With r2SCAN meta-GGA, we obtain for the (011) surface of RuSeS (Pmn21) (remark: may be polar) a surface energy γ of 1.26 J/m².

With r2SCAN meta-GGA, we obtain for BiMgRb (No. 129) a mass per unit volume of 4.90 g/cm^3, an energy relative to the most stable decomposition products of -142 meV atom⁻¹ and a cohesive energy of 2.20 eV atom⁻¹.

Calculations on the (103) surface of La2IrTa3O12 (P21) with r2SCAN meta-GGA yield a surface energy γ of 1.38 J/m².

Calculations on SmCo2P2 (Pnma) with r2SCAN meta-GGA yield a modulus of rigidity of 73 GPa and a Young's modulus of 190 GPa.

Calculations on TaBa2As3 (No. 62) (elements: metals) with r2SCAN+rVV10 yield a formation energy of the most stable exchange antisite pair of 2.98 eV.

Calculations on Mg11Y2Si (No. 129) with r2SCAN meta-GGA (remark: the magnetic order is undecided) yield a largest site-resolved magnetic moment of 0.13 μB, a magnetisation μ0M of 0.02 T and an abs((N_↑ − N_↓)/(N_↑ + N_↓)) at EF of 7 %.

With r2SCAN+rVV10, we obtain for AlSiO6As (No. 19) a formation energy of -2.44 eV atom⁻¹.

With r2SCAN meta-GGA, we obtain for LiLu3Cu2S6 (P31m) a formation energy of -1.72 eV atom⁻¹.

Calculations on beta′-MoO3 (No. 14) with r2SCAN+rVV10 yield a specific surface energy of the easiest face in its most favourable termination of 0.46 J/m².

Calculations on Al5Cu4Si4O18 (No. 6) with r2SCAN+U+rVV10 yield a mass per unit volume of 3.96 g/cm^3 and an energy relative to the most stable decomposition products of 53 meV atom⁻¹.

With r2SCAN meta-GGA, we obtain for Ti3O2N2 (R-3m) a magnetic moment per atom of 0.00 Bohr magnetons per atom.

With r2SCAN meta-GGA, we obtain for Mo20FeSi42 (Immm) a cell volume per atom of 13.3 A^3/atom.

With HSE06 hybrid DFT, we obtain for TiMg6O8 (No. 5) a magnetic moment per atom of 0.00 Bohr magnetons per atom.

With r2SCAN+U+rVV10, we obtain for CuSi2O5 (No. 12) (remark: the magnetic order is undecided) a magnetic moment per atom of 0.12 Bohr magnetons per atom.

With r2SCAN+rVV10, we obtain for NaCa2Ir2O7 (Cmc21) a cell volume per atom of 11.8 A^3/atom.

With r2SCAN meta-GGA, we obtain for the (110) face of Heusler InNi2Mg (spin-unpolarized) a surface energy γ of 1.25 J/m².

Calculations on ZnCu2Se2 (No. 115) with r2SCAN meta-GGA yield a cell volume per atom of 18.8 A^3/atom.

With HSE06 hybrid DFT, we obtain for RuHf16Zn15O48 (No. 1) a theoretical energy band gap of 3.38 eV.

Calculations on AlInNi2 (No. 225) with r2SCAN meta-GGA yield a magnetic moment per atom of 0.00 Bohr magnetons per atom.

With r2SCAN+U, we obtain for CrNiMgO4 (No. 91) a cell volume per atom of 10.3 A^3/atom.

Calculations on the (0001) surface of Mg3SiPo (R-3m) with r2SCAN+rVV10 yield a surface energy γ of 0.12 J/m².

Calculations on Be3PON3 (No. 36) with r2SCAN+rVV10 yield a hole self-trapping energy of 0.43 eV and a single-particle level of the hole polaron measured from the VBM of 1.60 eV.

Calculations on Al2Pd (No. 225) with r2SCAN meta-GGA yield a formation energy of -0.63 eV atom⁻¹.

Calculations on Mg8Hg3MoTe12 (P1) with HSE06 hybrid DFT yield a theoretical energy band gap of 1.27 eV.